Na2MgZnAs2 in P-4m2
functional: PET-OMAD-S (machine-learned potential)
lowest ω_opt(Γ) (< 0 if imaginary): 97.99 cm⁻¹
lattice thermal conductivity at room temperature, averaged over x, y and z: 2.001 W/(m K)
κL (⊥ c, 300 K): 2.310 W/(m K)
lattice thermal conductivity in the c direction at room temperature: 1.381 W/(m K)
isotopically pure lattice thermal conductivity κ_pure at room temperature, averaged over x, y and z: 2.010 W/(m K)

InGa₆N₇ in R3m
functional: PET-OMAD-S (machine-learned potential)
lowest ω_opt(Γ) (< 0 if imaginary): 53.77 cm⁻¹
lattice thermal conductivity at room temperature, averaged over x, y and z: 78.77 W/(m K)
κL (⊥ c, 300 K): 92.39 W/(m K)
lattice thermal conductivity in the c direction at room temperature: 51.52 W/(m K)
isotopically pure lattice thermal conductivity κ_pure at room temperature, averaged over x, y and z: 90.83 W/(m K)

ZrPtNi₄ in F-43m, under an applied pressure of 7.5 GPa
functional: DFT-r2SCAN
lowest ω_opt(Γ) (< 0 if imaginary): 137.7 cm⁻¹

ordered In₀.₂₅Ga₀.₂₅Al₀.₅P in P3m1
functional: DFT-PBEsol
lowest ω_opt(Γ) (< 0 if imaginary): 52.94 cm⁻¹
lattice thermal conductivity at room temperature, averaged over x, y and z: 31.06 W/(m K)
κL (⊥ c, 300 K): 37.13 W/(m K)
lattice thermal conductivity in the c direction at room temperature: 18.93 W/(m K)
isotopically pure lattice thermal conductivity κ_pure at room temperature, averaged over x, y and z: 31.55 W/(m K)

Sn3S2Se4 in P-3m1
functional: r2SCAN+D3(BJ)
lowest ω_opt(Γ) (< 0 if imaginary): 18.91 cm⁻¹

BiTeBr in P21/m
functional: r2SCAN+D3(BJ)
lowest ω_opt(Γ) (< 0 if imaginary): 29.40 cm⁻¹

Sc₂IrCu in Fm-3m, (110) in-plane biaxial strain of +0.8%
functional: DFT-r2SCAN
lowest ω_opt(Γ) (< 0 if imaginary): 98.57 cm⁻¹

B₃PAsSb in P3m1, (0001) in-plane biaxial strain of -0.75%
functional: PET-MAD-S 1.6 (machine-learned potential)
lowest ω_opt(Γ) (< 0 if imaginary): 101.2 cm⁻¹
lattice thermal conductivity at room temperature, averaged over x, y and z: 201.3 W/(m K)
κL (⊥ c, 300 K): 251.1 W/(m K)
lattice thermal conductivity in the c direction at room temperature: 101.5 W/(m K)
isotopically pure lattice thermal conductivity κ_pure at room temperature, averaged over x, y and z: 235.0 W/(m K)